Computed values

HISS gives H at an interstitial site adjacent to H at an interstitial site in m-hafnium oxide (net spin 1 μB at charge -1 and 0 μB at charge -2, in a metastable form at charge -2) (remark: one charge is never the lowest (negative U); the pair isn't bound at some charges; this method missed its lab check) a transition level above valence band (-1/-2) of 4.44 eV and a transition level below conduction band (-1/-2) of 2.14 eV. HISS predicts that Hf at the In position adjacent to a vacancy on the O sublattice in monoclinic IGZO in P2/m (with its cations ordered, on the In site with 6 O neighbours at a mean 2.19 Å and the O site with 1 Ga + 3 In neighbours at a mean 2.15 Å, net spin 1 μB at charge +2 and 0 μB at charge +1, in a metastable form at charge +1) (remark: one charge is never the lowest (negative U); the pair isn't bound at some charges; this method missed its lab check) has a transition level above valence band (+2/+1) of 3.24 eV and a transition level below conduction band (+2/+1) of 0.80 eV. r2SCAN+rVV10+SOC predicts that the V_W–H_ad complex (V = vanadium) in free-standing ML 2H-WS2 (remark: the same atoms are lower as another defect; such values missed their lab check) has a transition level above valence band (0/-1) of 1.57 eV, a transition level below conduction band (0/-1) of 0.15 eV and a transition level relative to the vacuum level (0/-1) of -4.16 eV. r2SCAN predicts that P at the Si position adjacent to H at an interstitial site in zinc-blende silicon carbide (in its lowest form at each charge) (remark: the pair may not be bound; not checked against measurements) has a transition level above valence band (+2/0) of 0.92 eV, a pressure coefficient of the transition level's height above the valence band (+2/0) of -2 meV/GPa and a pressure coefficient of the transition level's depth below the conduction band (+2/0) of -1 meV/GPa. r2SCAN with HSE06 band edges gives W at an interstitial site in ferroelectric lithium tantalate in R3c (remark: a lower state may be missing; spin-orbit coupling matters here, and is left out; less sure for a partly filled d or f shell; an unsure finite-size correction; the host's gap is unsure; the guest may have taken a host atom's site) a transition level above valence band (+6/+5) of 3.07 eV, a transition level below conduction band (+6/+5) of 2.37 eV, a transition level above valence band (+5/+4) of 3.40 eV, a transition level below conduction band (+5/+4) of 2.04 eV, a transition level above valence band (+4/+3) of 3.69 eV and a transition level below conduction band (+4/+3) of 1.75 eV. HSE06 predicts that substitutional Sn on the W site in freestanding 2H-WSe2 monolayer (remark: such values missed their lab check) has a transition level above valence band (+1/0) of 0.28 eV, a transition level below conduction band (+1/0) of 1.80 eV, a transition level relative to the vacuum level (+1/0) of -5.19 eV, a transition level above valence band (0/-1) of 1.09 eV, a transition level below conduction band (0/-1) of 0.99 eV and a transition level relative to the vacuum level (0/-1) of -4.39 eV. DD-RSH-CAM gives Gd on Si's site in zinc-blende GeSi in F-43m (remark: not converged with the cell's size; a charge may not be stable; this method missed its lab check; 4f levels left out) a transition level above valence band (+1/0) of 0.31 eV, a transition level below conduction band (+1/0) of 0.70 eV, a transition level above valence band (0/-1) of 0.39 eV and a transition level below conduction band (0/-1) of 0.62 eV. HSE06 predicts that C on Se's site in zinc-blende ZnSe in F-43m (remark: the host's gap may be too narrow) has a transition level above valence band (0/-1) of 0.49 eV, a transition level below conduction band (0/-1) of 1.93 eV, a transition level above valence band (-1/-2) of 1.24 eV and a transition level below conduction band (-1/-2) of 1.18 eV. HSE06 predicts that Se at the N position in beta-silicon nitride (in its lowest form at each charge) (remark: a doubtful state; its two charges lie on unlike sites or axes; not checked against measurements) has a transition level above valence band (-1/-3) of 4.54 eV, a pressure coefficient of the transition level's height above the valence band (-1/-3) of -28 meV/GPa and a pressure coefficient of the transition level's depth below the conduction band (-1/-3) of 42 meV/GPa. HSE06 gives a substitutional Au atom adjacent to a substitutional Sb atom in silicon (net spin 1 μB at charge +1 and 2 μB at charge 0) (remark: the spin is unsure) a transition level above valence band (+1/0) of 0.29 eV and a transition level below conduction band (+1/0) of 0.85 eV. HSE06 predicts that substitutional P on the Se site in freestanding 1T-SnSe2 monolayer (remark: the defect holds the carrier little better than the perfect sheet does; the same atoms are lower as another defect; such values missed their lab check) has a transition level above valence band (+2/+1) of -0.08 eV, a transition level below conduction band (+2/+1) of 1.60 eV and a transition level relative to the vacuum level (+2/+1) of -6.66 eV. HSE06 predicts that Mo at the Y position in cubic yttrium oxide (on the 8a site with 6 O neighbours at a mean 2.28 Å) (remark: less sure for a partly filled d or f shell; the host's gap may be too narrow) has a transition level above valence band (+3/+2) of 1.83 eV, a transition level below conduction band (+3/+2) of 3.82 eV, a transition level above valence band (+2/+1) of 2.60 eV, a transition level below conduction band (+2/+1) of 3.06 eV, a transition level above valence band (+1/0) of 3.23 eV and a transition level below conduction band (+1/0) of 2.43 eV.